formula & symmetry & case & method & remark & result \\
\hline
ZnIn$_{2}$GeO$_{6}$ & R3 & under uniaxial strain of -2.4% in the [0001] direction, other dimensions fixed & GGA-PBEsol & - & energy difference ΔE with respect to the unstrained lattice 4.888 meV atom⁻¹; longitudinal stress in uniaxial tension (+) or compression (−) -5.056 GPa \\
Sc3CoGa3Ge2 & P-62m & - & r²SCAN & - & density of states within about 0.2 eV of the Fermi energy 0.284 states/eV per atom; G$_{VRH}$ 76.34 GPa; E$_{VRH}$ 184.9 GPa; single-crystal elastic constant C11 189.2 GPa; single-crystal elastic constant C12 58.83 GPa; single-crystal elastic constant C13 64.57 GPa \\
PdPtB & P2/m & - & r²SCAN & - & volume per atom 12.9 Å³ per atom \\
TiIrCu4 & F-43m & - & rSCAN & doubtful: it includes the strain energy of another functional's geometry & E$_{form}$ -0.18 eV/atom \\
Ir4Hg3Si & I4/mmm & - & GGA-PBEsol & - & bulk elastic modulus 211 GPa \\
h-zirconium ruthenium phosphide & - & biaxially strained by -1% in the (11$\bar{2}$0) plane & r²SCAN & - & volume per atom 15.1 Å³ per atom \\
Ag$_{8}$In$_{2}$SnPbSb$_{4}$ & Cmmm & - & SevenNet-l3i5 (machine-learned potential) & - & E$_{form}$ 0.10 eV/atom \\
cubic perovskite samarium nickel oxide & - & - & GGA-PBEsol & - & density of states within about 0.2 eV of the Fermi energy 1.386 states/eV per atom; spin polarization near the Fermi level 87.04 %; highest spin moment of any atom 5.100 Bohr magnetons \\